According to TASK, a (101) slab of rubidium calcium chloride (RbCaCl<sub>3</sub>) (space group P4/mbm) (slab thickness = 4.4 Å) has an IP of 7.35 eV.